DFT-HSE06 run on GaN (gallium mononitride), complex formed by substitutional P on the N site and a Be interstitial, charge +1, spin 1/2, about Cs symmetry, nucleus: Ga with 4 N at 1.93 to 1.94 Å, 4.57 Å from the atom with the most spin (remark: this charge is never the stable one; the isotropic part lacks core polarization) finished: principal ⁶⁹Ga hyperfine value (smallest in size) = 48.1 MHz, principal ⁶⁹Ga hyperfine value (middle in size) = 48.4 MHz, principal ⁶⁹Ga hyperfine value (largest in size) = 55.5 MHz